Calculated properties

According to B3LYP-D4/C-PCM, aqueous-phase H2SO5 oxidation of the Si-H bond, with Si(OSiH3)2(SiH3)-H as a cluster model of the native oxide of silicon (multi-step oxidation pathway, 3 extra explicit waters, 1 mol L⁻¹ pre-associated etchant) (remark: this method missed its lab check) has a Gibbs energy rise at 25 °C (between the two points that set ωB97M-V's barrier) of 103.8 kJ/mol. At the B3LYP-D4/C-PCM level, the cleavage of the Ge–Si bond by aqueous NH2O⁻ in the GeH(OH)2-SiH3 cluster model of SiGe (3 added explicit waters, c(etchant) = 1 mol/L, along the associative path) (remark: this method missed its lab check; ωB97M-V's barriers for Ge and SiGe are far above those from measured etch rates) shows a Gibbs energy rise at 25 °C (between the two points that set ωB97M-V's barrier) of 104.0 kJ/mol. According to B3LYP-D4/C-PCM, the aqueous cleavage of the Al-N bond of Al(OH)2(H2O)-NH2 (a cluster model of AlN) by H3PO4 (3 further explicit waters, etchant at 1 mol/L, a path on which the metal first binds the new group) (remark: this method missed its lab check; the metal has fewer neighbors than in many solids, so may react far more easily than its film; the metal may hold too few waters; ωB97M-V's barriers on metals are below measured ones) has a Gibbs energy rise at 25 °C (between the two points that set ωB97M-V's barrier) of 35.5 kJ/mol. According to B3LYP-D4/C-PCM, the aqueous cleavage of the Si-O bond of Si(OH)3-OB(OH)3⁻ (a cluster model of borosilicate glass) by F⁻ with NH4⁺ (with 3 extra water molecules treated explicitly, 1 mol L⁻¹ preassembled etchant, via an associative pathway) (remark: this method missed its lab check) has a Gibbs energy rise at 25 °C (between the two points that set ωB97M-V's barrier) of 55.6 kJ/mol. According to B3LYP-D4/C-PCM, the aqueous-phase oxidation of Si(OSiH3)(OH)2-CH3 at its Si-C bond by H2O2 with F⁻ anion (cluster model of a low-k organosilicate) (multi-step oxidation pathway, 3 extra explicit waters, 1 mol L⁻¹ pre-associated etchant) (remark: this method missed its lab check) has a Gibbs energy rise at 25 °C (between the two points that set ωB97M-V's barrier) of 147.5 kJ/mol. According to B3LYP-D4/C-PCM, oxalic acid cleavage of the Zr-O bond in Zr(OH)3-OZr(OH)3, a cluster model of ZrO2, in aqueous solution (extra explicit waters: 3, etchant: 1 M, path: new group binds to the metal first) (remark: this method missed its lab check; the metal has fewer neighbors than in many solids, so may react far more easily than its film; the metal may hold too few waters; ωB97M-V's barriers on metals are below measured ones; forms with a further bridge, which can be much lower, were left out) has a Gibbs energy rise at 25 °C (between the two points that set ωB97M-V's barrier) of 46.6 kJ/mol. At the B3LYP-D4/C-PCM level, the aqueous cleavage of the Ga-N bond of GaF2(H2O)-NHGa(OH)2(H2O) (a cluster model of GaN) by F⁻ (3 further explicit waters, etchant at 1 mol/L, a path on which the metal first binds the new group) (remark: this method missed its lab check; the metal has fewer neighbors than in many solids, so may react far more easily than its film; the metal may hold too few waters; ωB97M-V's barriers on metals are below measured ones; forms with a further bridge, which can be much lower, were left out) shows a Gibbs energy rise at 25 °C (between the two points that set ωB97M-V's barrier) of 59.7 kJ/mol. According to B3LYP-D4/C-PCM, HF2⁻-induced Si-O bond cleavage of the Si(CH2SiH3)(OH)2-OSiH3 cluster (low-k film or silane monolayer model) in aqueous solution (3 added explicit waters, c(etchant) = 1 mol/L, along the associative path) (remark: this method missed its lab check) has a Gibbs energy rise at 25 °C (between the two points that set ωB97M-V's barrier) of 66.4 kJ/mol. At the B3LYP-D4/C-PCM level, the breaking of the Si-N bond in a cluster model of SiCN, SiF3-NHCH3, on reaction with H3PO4 in the aqueous phase (3 added explicit waters, c(etchant) = 1 mol/L, along the associative path) (remark: this method missed its lab check; ωB97M-V's Si-N barriers are far below those from measured etch rates) shows a Gibbs energy rise at 25 °C (between the two points that set ωB97M-V's barrier) of 77.9 kJ/mol. According to B3LYP-D4/C-PCM, the aqueous cleavage of the As-O bond of As(OH)2-OAs(OH)2 (a cluster model of the native oxide of a III-V compound of As) by OH⁻ (3 added explicit waters, c(etchant) = 1 mol/L, along the associative path) (remark: this method missed its lab check) has a Gibbs energy rise at 25 °C (between the two points that set ωB97M-V's barrier) of 51.4 kJ/mol. According to B3LYP-D4/C-PCM, the aqueous cleavage of the Si-O bond of SiF3-OSi(OH)3 (a cluster model of SiO2) by HF2⁻ (no further explicit waters, etchant at 1 mol/L, associative path) (remark: this method missed its lab check; with so few waters the barrier may be far off) has a Gibbs energy rise at 25 °C (between the two points that set ωB97M-V's barrier) of 74.3 kJ/mol. At the B3LYP-D4/C-PCM level, the aqueous cleavage of the Si-Si bond of SiH-Si at a corner of a ten-atom cage cut from silicon and capped with H, as on a (111) face (a cluster model of silicon) by HF with H3O⁺ (3 further explicit waters, etchant at 1 mol/L, its parts already together, direct path with no adduct) (remark: this method missed its lab check) shows a Gibbs energy rise at 25 °C (between the two points that set ωB97M-V's barrier) of 177.1 kJ/mol. At the B3LYP-D4/C-PCM level, the breaking of the Si-O bond in a cluster model of SiO2, Si(OH)3-OSi(OH)3, on reaction with H3PO4 in the aqueous phase (without additional explicit water molecules, etchant 1 mol L⁻¹, associative route) (remark: this method missed its lab check) shows a Gibbs energy rise at 25 °C (between the two points that set ωB97M-V's barrier) of 102.6 kJ/mol.